At the LAK on r²SCAN geometries level, a Ga atom (bonded to 4 O; to 5 O without the defect; 2.08 Å from the defect) at an O vacancy (charge +2; the missing O was bonded to 2 Ga and 1 Zn; nearest metals Ga at 2.1 Å, Zn at 2.4 Å, Zn at 3.1 Å, Ga at 3.2 Å and Zn at 3.5 Å) in amorphous mixed oxide of indium, gallium and zinc in the atomic proportions 1:1:2 (remark: such values missed their lab check; a learned potential made the glass) shows a ⁷¹Ga quadrupole coupling constant (C_Q) of 27.1 MHz.
At the r²SCAN+rVV10 level, bis(ethylcyclopentadienyl)ruthenium adsorbed on a full inhibitor layer of chlorotrimethylsilane (bound by SiMe3Cl → SiC3H8Cl* + ½ H2; 1.9 per nm²) on bare Ru(0001) slab (surface cell area 1.57 nm²) shows a shortest distance from the molecule's C to the surface's Ru of 2.43 Å, a z(Ru, precursor) − z(top heavy atom, undisturbed layer) of -0.2 Å and a Q_Bader(adsorbate) of 0.01 e.
According to PBE0-D3(BJ)//ωB97X-D3(BJ), the gas-phase dissociative electron attachment e⁻ + i-C3F7CN → CF3CF(CF2)CN⁻ (much stretched) + F (parent molecule: heptafluoroisobutyronitrile) (remark: not checked against measurements) has a thermodynamic threshold energy at 0 K of 2.44 eV.
At the ωB97M-V//ωB97X-D3(BJ) level, the gas-phase dissociation Me-amd⁻ → CH3NCCH3⁻ + NMe (parent molecule: the neutral radical of the N,N'-dimethylacetamidinato ligand) (remark: not checked against measurements) shows a dissociation energy at 0 K of 4.52 eV.
At the r²SCAN+rVV10//rev-vdW-DF2 level, cyclo[CH(SiCl)CHCHCHCH]* -> (Cp)* + SiCl* on Co/Si-terminated CoSi2(110) (remark: the same calculation in rev-vdW-DF2 missed its lab check) shows a forward barrier E_a,fwd, referenced to the adsorbed reactant of 0.82 eV.
According to PBE0-D3(BJ), the gas-phase reaction SnH3(NH2) → SnH2 + NH3 (remark: not checked against measurements) has a one-step activation enthalpy at 298 K of 193.7 kJ mol⁻¹ and a single-step entropy of activation, ΔS‡, at 298 K and 1 bar of 4 J/(mol K).
At the PBEsol on HSE06 geometries level, the model's 7 Si atoms bonded to two O and two Si in the Si in a stack of SiO2/Si(001) (model 4) (remark: atoms' shifts narrowly missed their lab check; one small model of the interface; the frozen core made Si's shifts 12% too large in test molecules) shows an average initial-state binding-energy shift ΔE_B of the Si 2p level from its mean in the silicon interior of 0.86 eV, a lowest initial-state contribution to the Si 2p chemical shift from the mean peak position inside the silicon of 0.59 eV and an initial-state Si 2p binding energy shift (maximum value, zero at the mean line inside the Si) of 1.02 eV.
According to r²SCAN, an In atom (bonded to 5 O; 2.83 Å from the defect) at an O vacancy holding two H (charge +2; as one H on metal and a hydroxyl; the missing O was bonded to 1 In, 1 Ga and 2 Zn; nearest metals Zn at 1.8 Å, Zn at 2.0 Å, Ga at 2.2 Å, In at 2.9 Å and Zn at 3.3 Å) in amorphous mixed oxide of indium, gallium and zinc in the atomic proportions 2:1:2 (remark: not checked against measurements; a learned potential made the glass; without the cell's charged background, about 0.2 eV higher per unit of positive charge; with the core hole its sign may differ) has an In 1s BE shift (initial state only) vs. mean In BE of the defect-free film of 0.06 eV and an initial-state chemical shift of the In 1s XPS binding energy from the same atom's defect-free value of 0.00 eV.
At the ωB97M-V/SMD//B3LYP-D4 level, the first transition state in the aqueous cleavage of the Sn-N bond of Sn(OH)3-NHSn(OH)3 (a cluster model of the oxidised surface of a nitride of Sn) by H3PO4 (3 further explicit waters, etchant at 1 mol/L, a path on which the metal first binds the new group; at this point: Sn-O forms) shows a Wiberg bond index of the Sn–N bond to the leaving group of 0.56, an IAO atomic charge at the Sn centre of 1.94 e, an IAO charge on the leaving N of -0.93 e and a Sn-O WBO (bond being formed) of 0.12.
At the HSE06//r²SCAN+rVV10 level, initially bare Si0.5Ge0.5(100), with buckled dimers (p(2×2)), after adsorbing 8.2 Br per nm² (1.23 nm² supercell) (remark: a rebuilt layer, which a real surface needn't reach; one random arrangement of the alloy; r2SCAN+rVV10 missed its lab check on level shifts) shows a vacuum potential energy step change from the unmodified surface, relative to the deep-slab potential of 0.85 eV.
At the r²SCAN level, cleavage on the (211) plane of RuAl in Pm-3m (cut between atomic planes 1.22 Å apart, with Ru and Al outermost on both sides) (remark: r2SCAN probably overstates the clean faces' magnetism) shows a cleavage stress σ at an opening of 1.4 Å (unrelaxed) of 21.3 GPa, a cleavage stress σ at an opening of 1.9 Å (unrelaxed) of 12.8 GPa, a cleavage stress σ at an opening of 2.6 Å (unrelaxed) of 5.49 GPa and a cleavage stress σ at an opening of 3.6 Å (unrelaxed) of 1.46 GPa.
According to rev-vdW-DF2, CH3C(CH2)NCHC_ads → CH2C(CH2)NCHC_ads + H_ads on silicon-terminated NiSi2(111) (remark: this method missed its lab check) has a forward barrier E_a,fwd, referenced to the adsorbed reactant of 0.67 eV.